{"compound": "MgTe3", "space_group": "P-421m", "method": "DFT-PBE", "hole mass (harmonic mean over directions) [m_e]": 0.359, "shear modulus (Hill average) [GPa]": 8.07, "Young's modulus (Hill average) [GPa]": 20.53, "elastic constant C11 [GPa]": 57.19, "elastic constant C12 [GPa]": 26.63}